r²SCAN+rVV10 run on GeAsSe (Pnna, no. 52), Ru(i) defect (remark: the spin is unsure; a lower state may be missing) finished: μ_Ru in the PAW sphere at defect charge state q = -1 = 0.28 Bohr magnetons, μ_Ru in the PAW sphere at defect charge state q = -3 = 0.17 Bohr magnetons
CCSD(T)//ωB97X-D3(BJ) run on gas-phase dissociative ionization e⁻ + CHCl=CHCl → CHClCH⁺ (rearranged) + Cl + 2 e⁻, parent molecule: (Z)-1,2-dichloroethylene finished: thermochemical threshold at 0 K = 12.01 eV
r²SCAN+rVV10 run on one Ti atom on free-standing pristine monolayer 1H-MoTe2, at its deepest site finished: atom–sheet distance, measured from the sheet's mid-plane = 0.00 Å, Bader charge of Ti = 1.33 e, Hirshfeld magnetic moment of Ti = 0.00 Bohr magnetons, net magnetic moment (spin) = 0 Bohr magnetons, shortest titanium–molybdenum distance = 2.47 Å, shortest titanium–tellurium distance = 2.62 Å
LAK on r²SCAN geometries run on glassy Ga2O3, Ga atom (bonded to 4 O at 1.83 to 1.85 Å), defect-free, quenched sample 4 (remark: such values missed their lab check; a learned potential made the glass) finished: nuclear quadrupole coupling constant C_Q of ⁷¹Ga = 8.7 MHz
HSE06 run on α-Al2O3 (R-3c), W on Al's site, in its lowest form at each charge (remark: not checked against measurements) finished: E(+/0) - E_VBM = 4.30 eV, pressure coefficient of the energy separation from the VBM up to the (+1/0) level = 6 meV/GPa, pressure coefficient of the energy separation from the (+1/0) level up to the CBM = 46 meV/GPa
PBEsol + non-self-consistent spin-orbit coupling on rescaled r²SCAN geometries run on W (Im-3m, no. 229), free-standing [110] nanowire (d = 1.04 nm), 24 atoms per repeat (remark: run without spin, though it may be magnetic) finished: Fermi-level DOS per atom = 0.921 states/(eV atom)
PBEsol ΔSCF on r²SCAN+rVV10 geometries run on pristine RuAl(110), C atom (bonded to 3 H and Si; one of 6 alike) of intact adsorbed SiMe3(NHSiMe3), coverage 1.00 per nm² (remark: its lab check passed, but had no case like this; at best metastable, as a reacted form is lower; the hole is probably overscreened in this small cell; a charge-transfer final state, so the main line may lie higher) finished: Fermi-referenced C 1s XPS binding energy calibrated to a single measured peak = 284.91 eV
transition-state theory on RPBE with r²SCAN+rVV10's prefactor run on isolated aluminum adatom on a two-layer pseudomorphic aluminum film on the (0001) surface of ruthenium (remark: not checked against measurements; the adatom is metastable, as it's lower once it enters or rearranges the surface; the added element's arrangement is assumed; only a scale, as the barrier is under 3 kT) finished: per-path rate constant for hopping in the lowest-barrier direction at 100 °C = 3.2e+11 s⁻¹, per-path rate constant for hopping in the lowest-barrier direction at 250 °C = 6.4e+11 s⁻¹, per-path rate constant for hopping in the lowest-barrier direction at 400 °C = 9.4e+11 s⁻¹
ωB97M-V//ωB97X-D3(BJ) run on the gas-phase dissociation ReI4⁺ → ReI3⁺ + I (remark: not checked against measurements) finished: E_diss at 0 K = 2.16 eV
r²SCAN+rVV10 run on methylated amorphous SiO2 (a model of SiOCH), with 2.8 Si-CH3 and 1.4 OH per nm², carrying the product of O-H* + Ru(dmbd)(CO)3 → O-Ru(CO)3(dmbd·H)*, reaction Ru(CO)3(dmbd·H)* + H2 → RuH(CO)3* + dmbd·H2, 1.45 nm² cell (remark: not checked against measurements; one patch of a glass that a learned potential made; the slab may have a lower form) finished: ΔEr for forming the adsorbed products from the non-interacting reactants = 0.09 eV, E(separated products) − E(separated reactants) = 0.89 eV, ΔE_des (gaseous product) = 0.79 eV
r²SCAN+rVV10 run on (101) surface of Pca2_1 ZrO2, polar axis c, with water at a chemical potential of -1.0 eV from a free molecule's energy at 0 K, lowest termination found, mean of both sides, with H⁺ taken off on the polarization's positive face and H⁺ added on its negative one (remark: this method missed its lab check) finished: surface energy = 1.19 J/m²
ωB97X-D3(BJ) run on gaseous C2F5I, name: pentafluoroiodoethane finished: ZPE correction = 0.727 eV, lowest normal-mode frequency (harmonic) = 67 cm⁻¹, highest ν_harm = 1349 cm⁻¹